First-principles data

formula & symmetry & case & lab value & theory & result \\
\hline
InAl2S3 (indium aluminum sulfide) & C2/m & - & - & LDA & directional harmonic mean hole mass ⟨1/mh*⟩⁻¹ 1.324 m₀ \\
Ba-Pt-Tl-Sn compound BaPtTlSn2 & Imm2 & - & - & MACE-MPA-0 (machine-learned potential) & softest optical mode frequency at q = 0 (negative if unstable) 41.98 cm^-1 \\
ReRhCoSi (rhenium rhodium cobalt silicide) & F-43m & - & - & GGA-PBEsol & volume per atom 13 Å³ per atom \\
SrTe2 & C2/c & - & - & PBEsol+D3 & volume per atom 34 Å³ per atom \\
HP-bismuth oxide & P31c & -1.6% isotropic strain within the (0001) plane & unstrained Bi2O3 (α (bismite), P21/c): density 9.371 g/cm³ (X-ray) & r²SCAN & cell length a 7.678 Å; c 6.106 Å; mass per unit volume 9.927 g cm⁻³; mean nearest-neighbor separation 2.124 Å; distance from oxygen to the closest atom in its first coordination shell 2.119 Å; maximum distance from O to its first-shell neighbors 2.429 Å \\
Ba3SrMg2S6 (barium strontium magnesium sulfide) & Cm & - & - & GGA-PBEsol & ΔEf -1.8 eV/atom \\
Tl2Na2TiTe4 (thallium sodium titanium telluride) & C222 & - & - & r²SCAN & calculated Eg (direct) 1.674 eV \\
Ta-Pt-Al compound TaPt6Al & P4/mmm & - & - & LDA & volume per atom 15 Å³ per atom \\